First-principles data

crystal & space group & case & method & remark & result \\
\hline
Mo(CO)6 on the unpassivated (111) face of bixbyite-phase Y2O3 & - & molecular adsorption, coverage 0.52 nm⁻² & ωB97M-V//r2SCAN+rVV10 & not checked against measurements & E$_{ads}$ (negative for stable adsorption) -1.95 eV \\
the reaction SiHCl2* → SiCl2* + H* on Mo/Si-terminated tetragonal MoSi2(110) & - & - & optB88-vdW//rev-vdW-DF2 & not checked against measurements & ΔE$_r$ (each adsorbed species calculated separately) 0.24 eV \\
tetragonal perovskite PbTiO$_3$ & - & In$_\text{Ti}$ center & r2SCAN with HSE06 band edges & a further charge may be stable; this method missed its lab check & only stable charge state -1 e \\
aqueous cleavage of the Si-O bond of Si(OSi(OH)3)(OH)2-OSi(OH)3 (a cluster model of SiO2) by HF with H3O⁺ & - & associative alternative to the most favorable pathway found, 1 M etchant as a preformed complex, 3 added explicit waters & ωB97M-V/SMD//B3LYP-D4 & this method missed its lab check & ΔG‡ at 25 °C (maximum rise in G from the reactants or any prior minimum) 56.3 kJ/mol \\
Ga_S in free-standing monolayer 2H-WS$_2$ & - & - & rev-vdW-DF2 & such values missed their lab check & transition level ε(−/2−) measured from the VBM 2.63 eV; transition level ε(−/2−) measured down from the CBM -0.77 eV; vacuum-aligned ε(-1/-2) -3.30 eV \\
amorphous mixed oxide of indium, gallium and zinc in the atomic proportions 4:1:1 & - & O atom (bonded to 3 In and 1 Zn; 2.60 Å from the defect) at an O vacancy holding one H (charge -1; as H on metal; the missing O was bonded to 2 In, 1 Ga and 1 Zn; nearest metals Zn at 1.8 Å, In at 1.8 Å, Zn at 2.5 Å, In at 2.7 Å and In at 3.5 Å) & r²SCAN & such values missed their lab check; a learned potential made the glass; it may ionize in a larger cell; metals trap two of the electrons, and in HSE06 such forms are almost never as stable as charge +1 & NQCC C_Q for ¹⁷O -3.22 MHz; asymmetry parameter of the nuclear quadrupole interaction 0.62 \\
e + IrO$_4$ → O + IrO$_3$+ + 2e (dissociative ionization, gas phase) & - & - & ωB97M-V//ωB97X-D3(BJ) & not checked against measurements & thermochemical onset at 0 K 12.64 eV \\
wurtzite Al0.67Sc0.33N with Y on 12.5% of the cation sites & - & stress-free, one quasi-random Al26Sc16Y6N48 cell & r2SCAN+rVV10 & this method missed its lab check & ε∞ (E ⊥ c) 5.31; high-frequency relative permittivity ε$_∞$ along c 5.52 \\
aqueous cleavage of the Ge-Ge bond of Ge(GeH3)(OH)2-GeH3 (a cluster model of germanium) by HF with H3O⁺ & - & 3 extra explicit H2O, [preassociated etchant] = 1 M, associative mechanism & ωB97M-V/SMD//B3LYP-D4 & this method missed its lab check & ΔG(separated reactants → reactant complex) at 25 °C 2.7 kJ/mol; Gibbs activation energy ΔG‡ of TS1 measured from the separate reactants (2 H transfers with formation of the Ge-F bond, 25 °C) 27.0 kJ/mol; Gibbs free energy of the first intermediate (adduct) relative to the separated reactants at 25 °C -1.0 kJ/mol; Gibbs free energy of TS2 (Ge–Ge cleavage with 2 H transfers) relative to the separated reactants at 25 °C 140.1 kJ/mol; G$_{rel}$ of intermediate 2 after bond scission and attachment of a new group to the center (25 °C, reference: separated reactants) 136.3 kJ/mol; G(product complex) − G(separated reactants) at 25 °C -12.8 kJ/mol \\
hexagonal SnNb$_3$S$_6$ & P6$_3$/mcm, hexagonal & r2SCAN-relaxed structure & r²SCAN & - & G/A (ballistic) across (0001) 0.0476 ×10¹⁵ S/m²; G/A (ballistic) across (10$\bar{1}$0) 0.250 ×10¹⁵ S/m²; G/A (ballistic) across (11$\bar{2}$0) 0.250 ×10¹⁵ S/m²; G/A (ballistic) across (10$\bar{1}$1) 0.237 ×10¹⁵ S/m² \\
β-Si$_3$N$_4$(0001) surface terminated with 6.0 NH$_2$ and 6.0 NH per nm² & - & band of the Si-N stretch of NH2 bonded to Hf and Si (mixed with the motion of the slab's own bonds; 4 modes per cell) at the reacting site before the step N-HfCl3* + NH3 → N-HfCl2(NH2)* + HCl (earlier: HfCl4 binds at N-H and loses Cl as HCl), 1.5 nm² supercell & GGA-PBEsol & not checked against measurements & infrared intensity per cell for polarization perpendicular to the surface 120 km/mol \\
the gas-phase reaction CH3CH(CH3)NCHCHO → CH3CHNCHCHO + CH3 & - & - & RPBE//PBE0-D3(BJ) & - & heat of reaction, ΔH, at 298 K 237.0 kJ/mol \\
H-transfer step from adsorbed CH$_2$CHCHCH$_2$ to the Rh(211) surface, CH$_2$CHCHCH$_2$* → CH$_2$CHCCH$_2$* + H* & - & - & rev-vdW-DF2 & not checked against measurements & ΔE$_r$ (each adsorbed species calculated separately) 0.47 eV \\
amorphous form of In$_2$O$_3$ & - & O atom (of a hydroxyl; neighbours In at 2.23 Å (which has 6 O), In at 2.28 Å (6 O), In at 2.29 Å (6 O); H at 0.986 Å; 0.99 Å from the defect) at interstitial H (charge +1; as a hydroxyl; nearest metals In at 2.9 Å, In at 2.9 Å, In at 2.9 Å, In at 3.1 Å and In at 3.1 Å) & LAK with a full core hole on r2SCAN geometries & such values missed their lab check; a learned potential made the glass & shift in the O K-edge absorption threshold with respect to the same atom without the defect 2.40 eV; change in oxygen K-edge X-ray absorption centroid energy from that of the same atom without the defect 1.25 eV \\
rutile SnO2 & P42/mnm & interstitial C, with the pure elements as reservoirs & HSE & a lower state may be missing; not checked against measurements & defect formation enthalpy with the Fermi energy at midgap 0.71 eV; most stable charge state with the Fermi level at midgap 4 e; defect formation energy at the valence band maximum (q = +4) -5.01 eV \\
tetragonal BaPd$_2$P$_4$ & I4/mmm, tetragonal & r2SCAN-relaxed structure & HSE06 + Boltzmann transport with a constant mean free path & the same calculation in r2SCAN missed its lab check & apparent carrier conc. n$_{Hall}$ at 295 K (from magnitude of avg. R$_H$) 0.293 ×10²² cm⁻³; μ$_H$(295 K) per nm of mean free path 5.23 cm²/Vs \\
zinc-blende SiC (3C, F-43m) containing 4.5×10²⁰ Te atoms/cm³ in place of 0.926% of the Si atoms & - & neutral dopants in a periodic supercell, undoped r2SCAN lattice parameters, without SOC & r²SCAN & not checked against measurements & doping-induced valence band edge shift (aligned at the host cores) -0.026 eV; valence-band-edge spectral weight after doping 99 %; fraction of the valence band edge state on tellurium 0.1 %; E$_C$(doped) − E$_C$(undoped) with the host cores aligned -0.090 eV; Bloch spectral weight of the CB edge 98 %; tellurium character of the conduction band edge 6.1 % \\
the gas-phase dissociative electron attachment e⁻ + CH2FO → HCOF + H⁻ & - & parent molecule: fluoromethoxy radical & B2GP-PLYP-D3(BJ)//ωB97X-D3(BJ) & not checked against measurements & thermochemical onset at 0 K -0.18 eV \\
gas-phase reaction B(NiPr2)3 → BH(NiPr2)2 + iPrN=CMe2 & - & - & transition-state theory on ωB97M-V//PBE0-D3(BJ) & not checked against measurements & log10 of the HPL rate constant k∞ in s⁻¹ at 200 °C -14.4; log10 of the HPL rate constant k∞ in s⁻¹ at 300 °C -9.4; log10 of the HPL rate constant k∞ in s⁻¹ at 400 °C -5.9 \\
reaction Ru(C2H5)(Cp)* → Ru(C2H5)* + (Cp)* on Ru(0001) & - & - & harmonic transition-state theory on RPBE//rev-vdW-DF2 & - & log₁₀ of the forward rate constant k$_f$ (s⁻¹) at 200 °C 8.1; log₁₀ of the forward rate constant k$_f$ (s⁻¹) at 300 °C 9.1; log₁₀ of the forward rate constant k$_f$ (s⁻¹) at 400 °C 9.8; log10 of the site-normalized backward rate constant in s⁻¹ at unit coverages, 300 °C 3.7 \\
V_O + Cl near the interface of a-SiO$_2$ on a-InGaZnO$_4$ & - & at a depth of 6.4 Å in amorphous InGaZnO$_4$ from interface 1 & HISS & one site in one model; a nearby site is lower; a lower state of another sort isn't counted; a lower structure may be missing; not checked against measurements & Cl binding energy with E$_F$ at the valence band edge of a-InGaZnO$_4$ (free-atom reference, positive = bound) 0.19 eV; detachment energy of chlorine as a free atom when the Fermi level lies at midgap of amorphous InGaZnO$_4$ 1.97 eV \\
zinc blende AlAs & - & Ge$_\text{Al}$ center, net charge +1 e & r²SCAN & - & shortest Ge–As distance around Ge (×4) 2.46 Å; Ge–As stretching force constant for the 4 nearest As neighbors 6.0 eV/Å² \\
rhombohedral ZnInGaO$_4$ & R3m, rhombohedral & B$_\text{Ga}$ center, ordered structure, neutral charge state & r²SCAN & - & B self-force constant along the softest principal axis 19.0 eV/Å²; middle eigenvalue of the on-site force-constant matrix of B 19.0 eV/Å²; on-site IFC of B (stiffest axis) 24.1 eV/Å² \\
single Cu adatom on one pseudomorphic layer of Ag grown on Mo(110) & - & - & transition-state theory on PBEsol with r2SCAN+rVV10's prefactor & not checked against measurements; the clean slab's structure differs between functionals; the added element's arrangement is assumed; the prefactor is assumed, and may be tenfold off & atomic exchange rate per path, adatom with surface atom, at 25 °C 0.00036 s⁻¹; atomic exchange rate per path, adatom with surface atom, at 100 °C 0.54 s⁻¹; atomic exchange rate per path, adatom with surface atom, at 250 °C 2200 s⁻¹; atomic exchange rate per path, adatom with surface atom, at 400 °C 230000 s⁻¹ \\
h-BN & P63/mmc & vacancy of B next to interstitial H, at the measured lattice, charge -1, spin 1/2, about C2v symmetry, nucleus: B with 3 N at 1.41 to 1.48 Å, 1.41 Å from the atom with the most spin, mean of 2 alike & PBEsol on HSE06 geometries & - & a$_{iso}$(¹¹B) 10.0 MHz; A$_{dip}$(¹¹B) (A∥ = A$_{iso}$ + 2A_dip) 4.89 MHz; ¹¹B quadrupolar coupling constant C$_Q$ 3.19 MHz; N↑ − N↓ in the atom's Voronoi cell 0.016 electrons \\
NiB & Cmcm & averaged over orientations, single crystal with fully diffuse surfaces & PBEsol + a Boltzmann size-effect model & not checked against measurements; its bulk resistivity comes from a calculation that missed its lab check & resistivity at 295 K for a film thickness of 5 nm 21.0 μΩ cm; resistivity at 295 K for a film thickness of 10 nm 15.7 μΩ cm; resistivity at 295 K for a film thickness of 20 nm 12.8 μΩ cm; resistivity at 295 K for a film thickness of 50 nm 11.1 μΩ cm \\
monoclinic Ga$_2$O$_3$ & - & N$_\text{i}$ center, charge +1, spin 1, about Cs symmetry, nucleus: Ga with 4 O at 1.83 to 1.86 Å, 3.08 Å from the atom with the most spin & HSE & the isotropic part lacks core polarization & ⁶⁹Ga A-tensor eigenvalue of least magnitude -3.83 MHz; ⁶⁹Ga principal hyperfine coupling constant (second largest in magnitude) -4.66 MHz; gallium-69 hyperfine parameter along the principal axis of strongest coupling -5.06 MHz \\
cubic Al & Fm$\bar{3}$m, cubic & Sb solute atom at an Al lattice site, coherent TB on (111), & r2SCAN (VASP) & this method missed its lab check & change in fault energy per 1% of sites, estimated for a dilute random solid solution -3.7 mJ/m² \\
a free-standing (101) film of 8 cation layers cut from polar orthorhombic (Pca21) ZrO2 & - & polar axis c, with 2 H2O taken up on each face and 1 × (H⁺ taken off on the positive face and H⁺ added on the negative face) per 37 Å² cell & r2SCAN+rVV10 & not checked against measurements & projection of the mid-slab polar displacement onto its bulk direction, normalized by the bulk magnitude 105 %; magnitude of the cation off-centring relative to the anions, parallel to the surface, at the centre of the film 0.203 Å; cation off-centring towards the positive face, measured relative to the anions at the film centre 0.226 Å \\
cubic InP & F$\bar{4}$3m, cubic & tensile axis ∥ [100], all other σ$_{ij}$ = 0 & RPBE & - & Cauchy stress at 30% tensile strain 15.8 GPa; Cauchy stress at 32.5% tensile strain 16.1 GPa; Cauchy stress at 35% tensile strain 16.2 GPa; Cauchy stress at 37.5% tensile strain 15.9 GPa; Cauchy stress at 40% tensile strain 15.4 GPa \\
otherwise bare Si(001)-(2×1) & - & reaction H* + H* → H2(g) (recombinative desorption) at the two atoms of one dimer (Si-H and C-H), surface cell area 2.36 nm² & r2SCAN+rVV10 & this method missed its lab check on barriers & activation energy 2.78 eV; reverse activation barrier measured from the adsorbed final state 0.63 eV \\
capture of a free electron by vapor-phase Ru(CO)$_3$ with dissociation to Ru(CO)$_2$⁻ + CO & - & - & r2SCAN-D4//ωB97X-D3(BJ) & not checked against measurements & thermochemical onset at 0 K 0.41 eV \\